r2SCAN+rVV10 gives a (011)-oriented surface of gunningite (ZnSO4·H2O) a semilocal EA of 2.79 eV and a semi-local DFT ionization potential (IP) of 8.05 eV.
r2SCAN+rVV10 predicts that a (31-1)-oriented monoclinic Ca2 O8 Ti3 surface (space group C2/m, #12) has a semilocal EA of 3.63 eV and a semi-local DFT ionization potential (IP) of 6.87 eV.
r2SCAN+rVV10 gives a (010)-oriented pyroxene-type BiGaO3 surface (remark: about 1.9 eV more on a face of like energy) a semilocal EA of 2.49 eV and a semi-local DFT ionization potential (IP) of 4.87 eV.
r2SCAN+rVV10 gives a (10-10)-oriented hexagonal perovskite BaNiO3 surface a semilocal EA of 2.45 eV and a semi-local DFT ionization potential (IP) of 4.08 eV.
r2SCAN+U+rVV10 gives a (010)-oriented wolframite-type MnMoO4 surface (space group P2/c, #13) a semilocal EA of 4.19 eV and a semi-local DFT ionization potential (IP) of 5.90 eV.
r2SCAN+rVV10 gives a (001)-oriented tetragonal Ba2 F1 In1 O3 surface (space group P4/nmm, #129) a semilocal EA of 0.69 eV and a semi-local DFT ionization potential (IP) of 3.55 eV.
r²SCAN gives the (100) surface of CdSiN2 (space group Pna21) a semilocal EA of 3.53 eV and a semi-local DFT ionization potential (IP) of 5.51 eV.
r2SCAN+rVV10 gives a (100)-oriented monoclinic Na2 O3 Te1 surface (space group P21/c, #14) (remark: about 0.5 eV more on a face of like energy) a semilocal EA of 1.20 eV and a semi-local DFT ionization potential (IP) of 4.79 eV.
r²SCAN gives a (10-10)-oriented hexagonal La2 O9 Si3 surface (space group P63/m, #176) a semilocal EA of 1.77 eV and a semi-local DFT ionization potential (IP) of 6.85 eV.
r2SCAN+rVV10 predicts that a (110)-oriented tetragonal Ca3 O4 Zn1 surface (space group P4/mmm, #123) (remark: about 0.4 eV less on a face of like energy; the crystal distorts in a learned potential) has a semilocal EA of 1.33 eV and a semi-local DFT ionization potential (IP) of 4.34 eV.
r2SCAN+rVV10 gives a (001)-oriented triclinic Re1 Te2 surface (space group P-1, #2) a semilocal EA of 3.97 eV and a semi-local DFT ionization potential (IP) of 4.06 eV.
r2SCAN+rVV10 gives a (110)-oriented orthorhombic B2 Ba1 Ga2 O7 surface (space group Cmcm, #63) a semilocal EA of 2.05 eV and a semi-local DFT ionization potential (IP) of 6.91 eV.